Calculated properties

monoclinic C2H4N2O2 (P21/c) (under an applied pressure of 1.5 GPa) was studied in HSE06+D3, where its CBM effective mass equals 1.17 m_0. Within HSE06, monoclinic LiCdInSe3 (Cm) is found to have a shortest Cd–neighbor distance in the first coordination shell of 2.620 Å and a distance from cadmium to the furthest atom in its first coordination sphere of 2.704 Å. Within r2SCAN, monoclinic ordered Mg0.25Cd0.75Te (P21/m) is found to have an average volume per atom of 28 Å3/atom. rhombohedral Pb4Sn3S7 (R3m) was studied in SevenNet-0 (machine-learned potential), where its wavenumber of the lowest-lying optical phonon at the Brillouin zone centre (negative if imaginary) equals -80.29 cm⁻¹. SrW2O6 (P-31m) was studied in r2SCAN, where its density ρ equals 7.103 g/cc, its mean nearest-neighbour distance equals 2.038 Å, its a-axis length equals 5.376 Å, its unit-cell edge length c equals 5.150 Å and its avg. NN distance at the Sr site (6 neighbors) equals 2.559 Å. Within MACE-MPA-0 (machine-learned potential), Sc4Au3Cu (P4/mmm) (+1.5% biaxial strain in the (001) plane) is found to have an energy relative to the unstrained structure of 3.307 meV/atom and a ⟨σ∥⟩ (tension positive) of 1.866 GPa. monoclinic NbVO5 (Cc) (under uniaxial strain of +2% in the [010] direction) was studied in r2SCAN (remark: doubtful), where its CBM effective mass equals 1.92 m_0. Within HSE12s, monoclinic In4CuO7 (C2/m) (under an applied pressure of 4 GPa) is found to have a theoretical band gap of 0.0 eV. tetragonal FeTe (I4/m) was studied in HSE06, where its net spin moment equals 1.7 μB/atom. RbKNaP (P63mc) was studied in SOGGA, where its wavenumber of the lowest-lying optical phonon at the Brillouin zone centre (negative if imaginary) equals 53.61 cm⁻¹. Within MACE-MPA-0 (machine-learned potential), orthorhombic ordered Sn0.5Ge2.5Pb (Pmm2) (under uniaxial strain of -2.25% in the [001] direction) is found to have an average volume per atom of 29 Å3/atom. Within r²SCAN+D3(BJ), rhombohedral As2SSe2 (R-3m) (under uniaxial strain of +2.4% in the [11-20] direction, other dimensions fixed) is found to have a mh* (harmonic average over directions) of 0.354 m_0, an energy relative to the unstrained structure of 4.837 meV/atom and a σ_uniaxial (tensile > 0) of 2.929 GPa. trigonal CoTiN2 (P3m1) was studied in r2SCAN, where its DOS within ~0.2 eV of EF equals 0.443 states/eV per atom and its ⟨vF⟩ equals 3.033 10⁵ m/s. RhCuO3 (C2/m) was studied in r2SCAN, where its avg. NN distance at the Rh site (6 neighbors) equals 1.978 Å. trigonal RbLiTiF6 (P312) was studied in PBEsol, where its elastic stiffness c33 equals 39.58 GPa, its elastic stiffness c44 equals 13.92 GPa, its Poisson's ratio νH in the Hill approximation equals 0.300, its vL (polycrystal) equals 3.895 km s⁻¹, its transverse acoustic velocity vT in polycrystalline form equals 2.081 km s⁻¹ and its Debye characteristic temperature from elastic data equals 275.7 K. Mn4Rh4CuIr3Si4 (P-43m) was studied in HSE06, where its theoretical band gap equals 0.0 eV. Within r2SCAN, hexagonal MnAl5 (P-62m) is found to have an average volume per atom of 14 Å3/atom. tetragonal CrPt5 (P4/mmm) was studied in WC, where its net spin moment equals 0.1 μB/atom. Within vdW-DF2, hexagonal Mg7In (P-6m2) is found to have an average volume per atom of 23 Å3/atom. Within PBEsol+DMFT, Pd6CoAl2 (Fmmm) is found to have a theoretical band gap of 0.0 eV. Within PBEsol, CaCoPdGe2 (I-4m2) is found to have an elastic stiffness c13 of 83.09 GPa, an elastic stiffness c33 of 166.6 GPa, an elastic stiffness c44 of 53.06 GPa, a highest spin moment of any atom of 0.649 μB, a Poisson's ratio νH in the Hill approximation of 0.302 and a vL (polycrystal) of 4.809 km s⁻¹. Within r²SCAN-L, trigonal ordered WS0.5Se1.5 (P3m1) is found to have a theoretical band gap of 1.0 eV. hexagonal NbTe2 (P63/mmc) (biaxially strained by +2% in the (0001) plane, cell otherwise fixed) was studied in HSE06+D3(BJ), where its theoretical band gap equals 0.0 eV. As measured, unstrained NbTe2 (C2/m) has a band gap of 0 eV (a metal, no gap). Within r2SCAN, UIrSi2 (Immm) (remark: doubtful; without LO-TO splitting) is found to have an ω_max(Γ) of 446 cm⁻¹. Within mBJ, cubic KYHfTiO6 (F-43m) (under an applied pressure of 2 GPa) is found to have a mh* (harmonic average over directions) of 1.394 m_0. Within PET-MAD-S 1.6 (machine-learned potential), tetragonal In4NPAs2 (P-4m2) is found to have an average volume per atom of 24 Å3/atom. RuIr (P-3m1) (-3% biaxial strain in the (0001) plane) was studied in vdW-DF, where its ⟨vF⟩ equals 5.007 10⁵ m/s, its energy relative to the unstrained structure equals 50.72 meV/atom and its ⟨σ∥⟩ (tension positive) equals -20.16 GPa. CuAu-type NiPt was studied in WC, where its average volume per atom equals 13 Å3/atom. Al2GeS (I-42d) was studied in mBJ (remark: doubtful), where its mh* (harmonic average over directions) equals 0.641 m_0. KH3NBr (P21) was studied in r2SCAN (remark: doubtful), where its mh* (harmonic average over directions) equals 5.421 m_0. rhombohedral CsNa2Sb (R3m) was studied in SevenNet-0 (machine-learned potential), where its average volume per atom equals 44 Å3/atom. Within HSE06, Mn2Fe3Pd2Ni3 (P4/mmm) (on the lattice of Mn2Fe3Co2Ni3) is found to have a DOS within ~0.2 eV of EF of 0.319 states/eV per atom, an electron spin polarization in an energy window around EF of -38.48 % and a highest spin moment of any atom of 3.750 μB.